formula & symmetry & system & theory & remark & result \\
\hline
zinc-blende AsGa & - & substitutional Na on the Ga site, lowest formation energy configuration for each q & DD-r²SCAN & - & ΔV$_{rel}$ (q = -2, E$_F$ = E$_V$) 14.3 Å³; V$_{rel}$ (q = -2, E$_F$ = CBM) -22.2 Å³; change in formation energy per unit tensile biaxial strain in the (001) plane for charge state -2 with the Fermi level at the valence band maximum -77 meV/%; dE_f/dε (uniaxial stress ∥ [110], tensile ε > 0, q = -2, E$_F$ = E$_{VBM}$) -38 meV/% \\
alpha-quartz O$_2$Si & - & C–C defect pair (C$_{\mathrm{O}}$–C$_{\mathrm{O}}$), lowest formation energy configuration for each q & HSE & depends on the cell's size; not checked against measurements & ΔV$_{rel}$ (q = -1, E$_F$ = E$_V$) -15.6 Å³; V$_{rel}$ (q = -1, E$_F$ = CBM) -32.4 Å³ \\
cubic O$_3$Y$_2$ & Ia$\bar{3}$, no. 206 & interstitial vanadium, lowest-energy state along the hop path & r²SCAN & not checked against measurements & ΔV$_{rel}$ (q = +2, E$_F$ = E$_V$) 7.6 Å³; V$_{rel}$ (q = +2, E$_F$ = CBM) 16.3 Å³ \\
zincite (OZn) & - & F–Ag defect pair (F$_{\mathrm{O}}$–Ag$_{\mathrm{Zn}}$), lowest formation energy configuration for each q & DD-r²SCAN & not checked against measurements & relaxation volume of the defect with charge 0 10.4 Å³; dE_f/dε for biaxial strain in the (001) plane, tension positive, q = 0 -102 meV/%; dE_f/dε for uniaxial stress ∥ [100] (ε > 0 in tension, q = 0, min. over orientations) -29 meV/%; rate of change of the formation energy with uniaxial-stress tensile strain along [100], q = 0, highest value over orientations -27 meV/% \\
C & Fd-3m & Fe on C's site, in its lowest form at each charge & DD-r²SCAN & - & ΔV$_{rel}$ (q = +1, E$_F$ = E$_V$) 8.0 Å³; V$_{rel}$ (q = +1, E$_F$ = CBM) 8.9 Å³; minimum dE_f/dε over defect orientations for biaxial tensile strain in the (001) plane, q = +1, E$_F$ at the VBM -437 meV/%; largest (most positive) strain derivative of the formation energy among defect orientations, (001) biaxial tension, charge state +1, Fermi level at the valence band maximum -383 meV/%; lowest slope of formation energy vs. tensile strain among defect orientations, uniaxial stress along [110], charge +1, Fermi level at the valence band maximum -216 meV/%; formation energy change per unit tensile strain under [110] uniaxial stress, highest value over orientations, q = +1, E$_F$ at the valence band maximum -189 meV/% \\
c-In$_2$O$_3$ & - & Mo–Mg defect pair (Mo$_{\mathrm{In}}$–Mg$_{\mathrm{In}}$), lowest formation energy configuration for each q & DD-r²SCAN & not checked against measurements & ΔV$_{rel}$ (q = +1, E$_F$ = E$_V$) -7.6 Å³; V$_{rel}$ (q = +1, E$_F$ = CBM) -1.9 Å³ \\
monoclinic O$_2$Zr & - & Si–Ge defect pair (Si$_{\mathrm{Zr}}$–Ge$_{\mathrm{Zr}}$), lowest formation energy configuration for each q & r²SCAN & not checked against measurements & ΔV$_{rel}$ (q = +1, E$_F$ = E$_V$) -2.3 Å³; V$_{rel}$ (q = +1, E$_F$ = CBM) -2.2 Å³ \\
wurtzite GaN & - & Cd–As defect pair (Cd$_{\mathrm{Ga}}$–As$_{\mathrm{N}}$), lowest formation energy configuration for each q & DD-r²SCAN & not checked against measurements & relaxation volume of the defect with charge 0 23.4 Å³; dE_f/dε for biaxial strain in the (001) plane, tension positive, q = 0 -413 meV/%; dE_f/dε for uniaxial stress ∥ [100] (ε > 0 in tension, q = 0, min. over orientations) -201 meV/%; rate of change of the formation energy with uniaxial-stress tensile strain along [100], q = 0, highest value over orientations -108 meV/% \\
ZnTe & F-43m & Sn on Zn's site, in its lowest form at each charge & HSE & not checked against measurements & ΔV$_{rel}$ (q = +2, E$_F$ = E$_V$) 25.5 Å³; V$_{rel}$ (q = +2, E$_F$ = CBM) 60.5 Å³; change in formation energy per unit tensile biaxial strain in the (001) plane for charge state +2 with the Fermi level at the valence band maximum -70 meV/%; dE_f/dε (uniaxial stress ∥ [110], tensile ε > 0, q = +2, E$_F$ = E$_{VBM}$) -35 meV/% \\
Ru$_2$Si & Pnma, no. 62 & oxygen displaced off-center from the ruthenium lattice site, Ru 4c site with nearest-neighbor Si at 2.44 Å & r²SCAN & - & relaxation volume in a 192-site supercell 0.6 Å³; minimum interatomic distance between the defect atom and Si 1.71 angstrom; O defect-atom offset from the site center, Δr 1.14 angstrom \\
rutile GeO$_2$ & - & substitutional Os on the Ge site, lowest formation energy configuration for each q & r²SCAN & the spin is unsure; not checked against measurements & ΔV$_{rel}$ (q = +1, E$_F$ = E$_V$) 5.5 Å³; V$_{rel}$ (q = +1, E$_F$ = CBM) 13.7 Å³ \\
HfO$_4$Si & I4$_1$/amd, no. 141 & P–P defect pair (P$_{\mathrm{Si}}$–P$_{\mathrm{Si}}$), lowest formation energy configuration for each q & HSE & the pair may not be bound; not checked against measurements & ΔV$_{rel}$ (q = +2, E$_F$ = E$_V$) -2.8 Å³; V$_{rel}$ (q = +2, E$_F$ = CBM) 5.1 Å³; change in formation energy per unit tensile biaxial strain in the (001) plane for charge state +2 with the Fermi level at the valence band maximum -16 meV/%; lowest slope of formation energy vs. tensile strain among defect orientations, uniaxial stress along [100], charge +2, Fermi level at the valence band maximum -9 meV/%; formation energy change per unit tensile strain under [100] uniaxial stress, highest value over orientations, q = +2, E$_F$ at the valence band maximum -7 meV/% \\
hexagonal La2O3 & P-3m1 & Si on La's site next to Y on La's site, in its lowest form at each charge & r²SCAN & not checked against measurements & ΔV$_{rel}$ (q = +1, E$_F$ = E$_V$) -7.7 Å³; V$_{rel}$ (q = +1, E$_F$ = CBM) -7.4 Å³; change in formation energy per unit tensile biaxial strain in the (001) plane for charge state +1 with the Fermi level at the valence band maximum 398 meV/%; dE_f/dε (uniaxial stress ∥ [100], tensile ε > 0, q = +1, E$_F$ = E$_{VBM}$) 76 meV/% \\
3C-SiC & F-43m & B on Si's site next to C on Si's site, in its lowest form at each charge & DD-r²SCAN & not checked against measurements & relaxation volume of the defect with charge 0 -13.2 Å³; (dE_f/dε_∥)_min over orientations, (001) biaxial strain, tension positive, q = 0 219 meV/%; (dE_f/dε_∥)_max over orientations, (001) biaxial strain, tension positive, q = 0 281 meV/%; dE_f/dε for uniaxial stress ∥ [110] (ε > 0 in tension, q = 0, min. over orientations) 69 meV/%; rate of change of the formation energy with uniaxial-stress tensile strain along [110], q = 0, highest value over orientations 181 meV/% \\
Ag & Fm$\bar{3}$m, no. 225 & Al solute atom at an Ag lattice site, coherent TB on (111), & r²SCAN (VASP) & - & defect relaxation volume away from the fault, in the bulk-like region -7.8 Å³ \\
tetragonal rutile O$_2$Sn & - & interstitial Br, lowest-energy state along the hop path & GGA-PBEsol & a rival form or path lies close; not checked against measurements & ΔV$_{rel}$ (q = +1, E$_F$ = E$_V$) 21.0 Å³; V$_{rel}$ (q = +1, E$_F$ = CBM) 29.6 Å³ \\
m-HfO$_2$ & - & W–S defect pair (W$_{\mathrm{Hf}}$–S$_{\mathrm{O}}$), lowest formation energy configuration for each q & HSE & not checked against measurements & ΔV$_{rel}$ (q = +1, E$_F$ = E$_V$) 9.7 Å³; V$_{rel}$ (q = +1, E$_F$ = CBM) 9.7 Å³ \\
diamond cubic Si & Fd$\bar{3}$m, no. 227 & Te–Sn defect pair (Te$_{\mathrm{Si}}$–Sn$_{\mathrm{Si}}$), lowest formation energy configuration for each q & HSE & - & ΔV$_{rel}$ (q = +2, E$_F$ = E$_V$) 24.7 Å³; V$_{rel}$ (q = +2, E$_F$ = CBM) 19.0 Å³; change in formation energy per unit tensile biaxial strain in the (001) plane for charge state +2 with the Fermi level at the valence band maximum -190 meV/%; lowest slope of formation energy vs. tensile strain among defect orientations, uniaxial stress along [110], charge +2, Fermi level at the valence band maximum -94 meV/%; formation energy change per unit tensile strain under [110] uniaxial stress, highest value over orientations, q = +2, E$_F$ at the valence band maximum -84 meV/% \\
NTa & P$\bar{6}$2m, no. 189 & interstitial Ar diffusion, on the way Ar takes a site of N and pushes that atom out, at the highest saddle for diffusion along [001], Ar next to 4 Ta and 2 N, host Ta/N displaced off the lattice sites & r²SCAN & rough, from a coarse k-mesh & relaxation volume ΔV$_{rel}$ 21.9 Å³ \\
AuAl & P21/m & rearranged defect that replaces one Au with N, cell with β = 92° & r²SCAN & - & relaxation volume in a 240-site supercell -3.8 Å³; minimum interatomic distance between the defect atom and Al 1.86 angstrom; net atomic charge of the N defect atom from Bader analysis -2.54 e \\
BN & F$\bar{4}$3m, no. 216 & interstitial Mo, lowest-energy state along the hop path & HSE & a rival form or path lies close; not checked against measurements & ΔV$_{rel}$ (q = +2, E$_F$ = E$_V$) 24.0 Å³; V$_{rel}$ (q = +2, E$_F$ = CBM) 25.0 Å³ \\
ordered Hf$_{0.5}$Zr$_{0.5}$O$_2$ & Pc, no. 7 & C–C defect pair (C$_{\mathrm{O}}$–C$_{\mathrm{O}}$), chemically ordered alloy, most stable configuration at every charge state & r²SCAN & not checked against measurements & relaxation volume of the defect with charge 0 7.3 Å³; dE_f/dε for biaxial strain in the (001) plane, tension positive, q = 0 -355 meV/%; dE_f/dε (uniaxial stress ∥ [100], tensile ε > 0, q = 0) -130 meV/% \\
rhombohedral AlLaO$_3$ & - & substitutional Co on the Al site, lowest formation energy configuration for each q & DD-r²SCAN & rough, as the host's stress is far from linear; not checked against measurements & ΔV$_{rel}$ (q = -1, E$_F$ = E$_V$) 9.1 Å³; V$_{rel}$ (q = -1, E$_F$ = CBM) 10.5 Å³ \\
wurtzite AlN & - & Li–Ge defect pair (Li$_{\mathrm{Al}}$–Ge$_{\mathrm{Al}}$), lowest formation energy configuration for each q & HSE & the spin is unsure; not checked against measurements & ΔV$_{rel}$ (q = +1, E$_F$ = E$_V$) 4.8 Å³; V$_{rel}$ (q = +1, E$_F$ = CBM) 11.8 Å³; change in formation energy per unit tensile biaxial strain in the (001) plane for charge state +1 with the Fermi level at the valence band maximum -12 meV/%; lowest slope of formation energy vs. tensile strain among defect orientations, uniaxial stress along [100], charge +1, Fermi level at the valence band maximum -23 meV/%; formation energy change per unit tensile strain under [100] uniaxial stress, highest value over orientations, q = +1, E$_F$ at the valence band maximum 16 meV/% \\
Al$_8$Mo$_3$ & C2/m, no. 12 & vacancy–O defect pair (V$_{\mathrm{Al}}$–O$_{\mathrm{i}}$), Al vacancy at the 4i site, nearest neighbor Al at 2.65 Å, β = 101° & r²SCAN & - & relaxation volume in a 220-site supercell 1.4 Å³; minimum interatomic distance between the defect atom and Al 1.86 angstrom; O defect to vacant-site-center distance 2.29 angstrom \\
diamond-cubic Ge & - & interstitial O, lowest-energy state along the hop path & DD-r²SCAN & the same calculation in r2SCAN missed its lab check & relaxation volume of the defect with charge 0 13.7 Å³ \\
corundum (Al$_2$O$_3$) & - & Y–N defect pair (Y$_{\mathrm{Al}}$–N$_{\mathrm{O}}$), lowest formation energy configuration for each q & r²SCAN & the pair may not be bound; not checked against measurements & ΔV$_{rel}$ (q = -1, E$_F$ = E$_V$) 16.6 Å³; V$_{rel}$ (q = -1, E$_F$ = CBM) 8.6 Å³; change in formation energy per unit tensile biaxial strain in the (001) plane for charge state -1 with the Fermi level at the valence band maximum -605 meV/%; lowest slope of formation energy vs. tensile strain among defect orientations, uniaxial stress along [100], charge -1, Fermi level at the valence band maximum -221 meV/%; formation energy change per unit tensile strain under [100] uniaxial stress, highest value over orientations, q = -1, E$_F$ at the valence band maximum -204 meV/% \\
Ta & Im$\bar{3}$m, no. 229 & interstitial He diffusion, at the highest-energy saddle point for 3D diffusion, He coordinated by 3 Ta & r²SCAN & rough, from a coarse k-mesh & relaxation volume ΔV$_{rel}$ 6.3 Å³ \\
bixbyite O$_3$Sc$_2$ & - & H–Mg defect pair (H$_{\mathrm{i}}$–Mg$_{\mathrm{Sc}}$), lowest formation energy configuration for each q & HSE & the pair may not be bound; not checked against measurements & ΔV$_{rel}$ (q = -2, E$_F$ = E$_V$) 3.4 Å³; V$_{rel}$ (q = -2, E$_F$ = CBM) 0.8 Å³; minimum dE_f/dε over defect orientations for biaxial tensile strain in the (001) plane, q = -2, E$_F$ at the VBM -50 meV/%; largest (most positive) strain derivative of the formation energy among defect orientations, (001) biaxial tension, charge state -2, Fermi level at the valence band maximum -37 meV/%; lowest slope of formation energy vs. tensile strain among defect orientations, uniaxial stress along [110], charge -2, Fermi level at the valence band maximum -30 meV/%; formation energy change per unit tensile strain under [110] uniaxial stress, highest value over orientations, q = -2, E$_F$ at the valence band maximum 3 meV/% \\
zinc-blende SZn & F$\bar{4}$3m, no. 216 & substitutional Au on the Zn site, lowest formation energy configuration for each q & HSE & the spin is unsure; not checked against measurements & ΔV$_{rel}$ (q = +1, E$_F$ = E$_V$) 7.5 Å³; V$_{rel}$ (q = +1, E$_F$ = CBM) 17.6 Å³; minimum dE_f/dε over defect orientations for biaxial tensile strain in the (001) plane, q = +1, E$_F$ at the VBM -63 meV/%; largest (most positive) strain derivative of the formation energy among defect orientations, (001) biaxial tension, charge state +1, Fermi level at the valence band maximum -12 meV/%; lowest slope of formation energy vs. tensile strain among defect orientations, uniaxial stress along [110], charge +1, Fermi level at the valence band maximum -61 meV/%; formation energy change per unit tensile strain under [110] uniaxial stress, highest value over orientations, q = +1, E$_F$ at the valence band maximum -3 meV/% \\
Ti2CN & I41/amd & F trapped at a vacancy of N, F next to 6 Ti & r²SCAN & rough, from a coarse k-mesh & relaxation volume ΔV$_{rel}$ 4.4 Å³ \\
anatase (O$_2$Ti) & - & interstitial Br, lowest-energy state along the hop path & HSE & not checked against measurements & ΔV$_{rel}$ (q = +1, E$_F$ = E$_V$) 13.5 Å³; V$_{rel}$ (q = +1, E$_F$ = CBM) 13.3 Å³ \\